Calculated properties

Compound & Space group & System & Theory & Remark & Result \\
\hline
bare (110) face of molybdenum & - & inhibitor layer of N,N-dimethylaniline (bound by PhNMe2 → C8H10N* + ½ H2), 1.54 nm² cell & RPBE//r2SCAN+rVV10 & r2SCAN+rVV10 missed its lab check on layers' densities and losses & differential reaction energy per molecule between coverages of 0 and 0.7 nm⁻² -0.94 eV; differential reaction energy per molecule between coverages of 0.7 and 1.3 nm⁻² -0.45 eV; differential reaction energy per molecule between coverages of 1.3 and 2 nm⁻² 0.55 eV \\
the first transition state in the aqueous cleavage of the Si-Si bond of Si(OH)3-SiH3 (a cluster model of silicon) by F⁻ & - & 1 further explicit water, etchant at 1 mol/L, associative path; at this point: Si-F forms & ωB97M-V/SMD//B3LYP-D4 & - & Wiberg bond index of the Si–Si bond to the leaving group 0.89; q_IAO(central Si) 1.54 e; IAO charge q(Si) of the leaving atom 0.30 e; Wiberg index of the developing Si···F bond 0.19 \\
gaseous GaCl3(PH3) & - & name: trichloro(phosphine)gallium & CCSD(T)//ωB97X-D3(BJ) & not checked against measurements & vertical ionization potential 11.05 eV; electron affinity (adiabatic, anion in loosely held pieces) 1.36 eV; vertical detachment energy (VDE) of the anion as a loosely bound fragment complex 3.36 eV \\
iridium interstitial in amorphous TaN & - & relaxed from the largest voids, mean over sites & r2SCAN meta-GGA & a learned potential made the glass & net Bader charge on Ir in the relaxed resting position -0.81 e; Bader volume of Ir at its equilibrium site 20.3 Å3; Ir magnetic moment at the energy minimum 0.0 Bohr magnetons; minimum interatomic distance to Ir at its resting site 2.09 angstrom \\
3C-SiC & F-43m & F on C's site, 3C polytype, charge +2, spin 1/2, about C3v symmetry & DD-PBE0 on HSE06 geometries & probably depends on the cell's size & N↑ − N↓ summed over all C atoms 0.18 electrons; N↑ − N↓ summed over all F atoms 0.05 electrons; N↑ − N↓ summed over all Si atoms 0.77 electrons \\
CH2CCHCCH on Al/Ir-terminated IrAl(110) & - & - & rev-vdW-DF2 & - & minimum adsorbate–surface C–Ir distance 2.06 angstrom; minimum adsorbate–surface C–Al distance 2.02 angstrom; maximum C–H bond distance in the adsorbate 1.10 angstrom; maximum C–C bond distance in the adsorbate 1.47 angstrom \\
Ta & No. 229 & dissolved Mo & RPBE on r2SCAN geometries & the same calculation in r2SCAN missed its lab check on differences between solutes & activation energy for vacancy-mediated diffusion at equilibrium, referenced to the most stable site 4.06 eV \\
Al6Re & No. 63 & - & RPBE & not checked against measurements & ballistic conductance per unit area across the (001) plane 0.309 ×10¹⁵ S/m²; ballistic conductance per unit area across the (100) plane 0.175 ×10¹⁵ S/m²; ballistic conductance per unit area across the (010) plane 0.279 ×10¹⁵ S/m²; ballistic conductance per unit area across the (110) plane 0.233 ×10¹⁵ S/m²; ballistic conductance per unit area across the (101) plane 0.233 ×10¹⁵ S/m²; ballistic conductance per unit area across the (011) plane 0.275 ×10¹⁵ S/m² \\